Computed values

1. hexagonal CdZnCe in P6̄2m, No. 189: HSE06 (remark: doubtful) net magnetization 0.38 Bohr magnetons per atom
2. orthorhombic Al₂Cr in Pnma, No. 62, AFM stacking of FM (010) layers: r2SCAN net magnetization 0.00 Bohr magnetons per atom
3. tetragonal GaNi₂Mn in P4/mmm, No. 123: r2SCAN (remark: doubtful: it relaxed to a cell whose proportions differ from the given one's by over 8%) net magnetization 1.19 Bohr magnetons per atom; vs measured: GaNi2Mn (Fm-3m): saturation moment per atom 1.05 μB
4. Ba2SrRuS6 in I4/m, at 3 GPa: PBEsol net magnetization 0.00 Bohr magnetons per atom